Calculated properties

## CuIn2 (C2/c)
r2SCAN results
average atomic basin volume of copper from Bader analysis: 15.3 Å3
average atomic basin volume of indium from Bader analysis: 21.7 Å3

## NaTl3Be2Cl8 (P-3m1)
r2SCAN+rVV10 results
magnitude of CQ(Be): 0.237 MHz
Be NQR frequency ν_NQR (highest line): 0.119 MHz

## FeNi (I41/amd)
r2SCAN results
closest Fe–Ni contact distance: 2.48 Å

## Li3PS4 (Pmn21)
r2SCAN results
phosphorus electric field gradient (Vzz): -0.183 ×10²¹ V/m²
phosphorus electric field gradient (EFG) asymmetry parameter: 0.47

## Sr2Pd2Bi (Immm)
r2SCAN+rVV10 results
D(EF) with spin-orbit interaction: 0.45 per eV per atom

## LiSr2ReN4 (P21/m)
r2SCAN results
modulus of rigidity: 45.0 GPa
E-modulus: 114 GPa
Poisson's ratio σ: 0.27
calculated density: 5.92 g/cc
bulk modulus: 81.8 GPa
universal anisotropic index: 0.51

## LuNbB4 (P6/mmm)
r2SCAN results
real part ε1 of the complex permittivity for 633 nm light: 3.0
ε″(633 nm): 23

## SrSc2In9 (P4/mmm)
r2SCAN results
magnitude of CQ(Sc): 4.13 MHz
Sc NQR frequency ν_NQR (highest line): 0.885 MHz

## Zr4Fe7Ge6 (Im-3m)
r2SCAN results
electron occupation of the 4p subshell per germanium atom: 3.1
barycentre of the filled part of the Ge 4p band referenced to the Fermi energy: -3.54 eV

## Na2SrIrO4 (I-4m2)
r2SCAN results
magnetization M: 0.00 μ_B/atom

## Zr3FeIr2 (Cmmm)
r2SCAN results
electron occupation of the 4d subshell per zirconium atom: 3.0
barycentre of the filled part of the Zr 4d band referenced to the Fermi energy: -2.95 eV
electron occupation of the 3d subshell per iron atom: 6.9
barycentre of the filled part of the Fe 3d band referenced to the Fermi energy: -1.83 eV
electron occupation of the 5d subshell per iridium atom: 8.0
barycentre of the filled part of the Ir 5d band referenced to the Fermi energy: -3.50 eV

## Ca3IrZn (P21/c)
r2SCAN results
average atomic basin volume of calcium from Bader analysis: 16.7 Å3
average atomic basin volume of iridium from Bader analysis: 42.8 Å3
average atomic basin volume of zinc from Bader analysis: 37.9 Å3